Calculated properties

Formula	Space group	Case	Functional	Calculated energy gap [eV]
Se5S3	P1	at 6 GPa	HSE06+D3	1.6